{"formula": "Pt7Al3O6", "sg": "P-3m1, #164", "xc": "r²SCAN", "V/N [Å³ per atom]": 11.8}